{"compound": "Mn substituting for Si at the (131) twin boundary in C54 TiSi2", "system": "1.37 solute atoms per nm², with a the shortest axis and c the longest", "method": "r²SCAN", "closest Mn-Si approach [Å]": 2.50, "closest Mn-Ti approach [Å]": 2.73, "net atomic charge of the Mn solute from Bader analysis [e]": 0.32, "increase in normal expansion over the pure, solute-free grain boundary [Å]": 0.07, "moment on the Mn solute atom [Bohr magnetons]": 3.38}
{"compound": "Mn replacing Ni at a (111) twin boundary in NiSi (MnP-type)", "system": "number of solute atoms per unit GB area = 0.88 nm⁻²", "method": "r²SCAN", "closest Mn-Si approach [Å]": 2.42, "closest Mn-Ni approach [Å]": 2.71, "increase in normal expansion over the pure, solute-free grain boundary [Å]": 0.01, "moment on the Mn solute atom [Bohr magnetons]": 2.78}